First-principles data

compound, space group, theory, bulk elastic modulus [GPa]
Sc₆PdAuIn₄, "I4/mmm, No. 139", DFT-PBEsol, 84
ordered RuAl₀.₇₅Ga₀.₂₅, "Im-3m, No. 229", PET-OMAD-S (machine-learned potential), 206
Zn2SO, Pm, DFT-PBEsol, 104
TaPd₆Al, "P4/mmm, No. 123", DFT-PBEsol, 212
In₆NP₄As, "P3m1, No. 156", optPBE-vdW, 59
MgGa2Se4, P-42m, DFT (r2SCAN), 44
Ag₂PdSn, "P4/mmm, No. 123", DFT (r2SCAN), 113
Ta₃Mo₅, "C2, No. 5", EAM (force field), 236